{"formula": "single Hf adatom at an A-type step on Hf(0001)", "xc": "transition-state theory on RPBE with PBEsol's prefactor", "remark": "the same calculation in r2SCAN+rVV10 missed its lab check on barriers; the slab's magnetism may be an artefact", "edge-diffusion jump rate per path along the base of the step at 25 °C [s⁻¹]": 4.4, "edge-diffusion jump rate per path along the base of the step at 100 °C [s⁻¹]": 1000, "edge-diffusion jump rate per path along the base of the step at 250 °C [s⁻¹]": 490000, "edge-diffusion jump rate per path along the base of the step at 400 °C [s⁻¹]": 1.5e+07}
{"formula": "isolated Au adatom at the B-type step (triangular microfacet) on Zn(0001)", "xc": "transition-state theory on r2SCAN+rVV10", "remark": "this method missed its lab check on barriers; the adatom is metastable, as it's lower once it enters or rearranges the surface", "edge-diffusion jump rate per path along the base of the step at 25 °C [s⁻¹]": 1e+06, "edge-diffusion jump rate per path along the base of the step at 100 °C [s⁻¹]": 1.9e+07, "edge-diffusion jump rate per path along the base of the step at 250 °C [s⁻¹]": 5e+08, "edge-diffusion jump rate per path along the base of the step at 400 °C [s⁻¹]": 3.1e+09}
{"formula": "Ni monomer at a close-packed step on Au(100)", "xc": "transition-state theory on RPBE with r2SCAN+rVV10's prefactor", "remark": "the same calculation in r2SCAN+rVV10 missed its lab check on barriers", "edge-diffusion jump rate per path along the base of the step at 25 °C [s⁻¹]": 1500, "edge-diffusion jump rate per path along the base of the step at 100 °C [s⁻¹]": 130000, "edge-diffusion jump rate per path along the base of the step at 250 °C [s⁻¹]": 1.9e+07, "edge-diffusion jump rate per path along the base of the step at 400 °C [s⁻¹]": 3.1e+08}
{"formula": "isolated Ti adatom at the B-type step (triangular microfacet) on Al(111)", "xc": "transition-state theory on RPBE with r2SCAN+rVV10's prefactor", "remark": "the same calculation in r2SCAN+rVV10 missed its lab check on barriers; the adatom is metastable, as it's lower once it enters or rearranges the surface; functionals disagree on its spin; the prefactor is assumed, and may be tenfold off", "edge-diffusion jump rate per path along the base of the step at 25 °C [s⁻¹]": 1.5e+09, "edge-diffusion jump rate per path along the base of the step at 100 °C [s⁻¹]": 6.9e+09, "edge-diffusion jump rate per path along the base of the step at 250 °C [s⁻¹]": 3.9e+10, "edge-diffusion jump rate per path along the base of the step at 400 °C [s⁻¹]": 1e+11}
{"formula": "a single Ti adatom at a B step (with a triangular microfacet) of Os(0001)", "xc": "transition-state theory on r2SCAN+rVV10", "remark": "this method missed its lab check on barriers", "edge-diffusion jump rate per path along the base of the step at 25 °C [s⁻¹]": 1.1e+06, "edge-diffusion jump rate per path along the base of the step at 100 °C [s⁻¹]": 2.2e+07, "edge-diffusion jump rate per path along the base of the step at 250 °C [s⁻¹]": 6.2e+08, "edge-diffusion jump rate per path along the base of the step at 400 °C [s⁻¹]": 4e+09}
{"formula": "a single Hf adatom at a close-packed step of V(110)", "xc": "transition-state theory on PBEsol", "remark": "the same calculation in r2SCAN+rVV10 missed its lab check on barriers", "edge-diffusion jump rate per path along the base of the step at 25 °C [s⁻¹]": 4.4e+08, "edge-diffusion jump rate per path along the base of the step at 100 °C [s⁻¹]": 2.3e+09, "edge-diffusion jump rate per path along the base of the step at 250 °C [s⁻¹]": 1.5e+10, "edge-diffusion jump rate per path along the base of the step at 400 °C [s⁻¹]": 4.3e+10}
{"formula": "single Ag adatom at a type-A step edge (square microfacet) of Pd(111)", "xc": "transition-state theory on r2SCAN+rVV10 with PBEsol's prefactor", "remark": "this method missed its lab check on barriers; the slab's magnetism may be an artefact", "edge-diffusion jump rate per path along the base of the step at 25 °C [s⁻¹]": 3e+07, "edge-diffusion jump rate per path along the base of the step at 100 °C [s⁻¹]": 3e+08, "edge-diffusion jump rate per path along the base of the step at 250 °C [s⁻¹]": 4.1e+09, "edge-diffusion jump rate per path along the base of the step at 400 °C [s⁻¹]": 1.8e+10}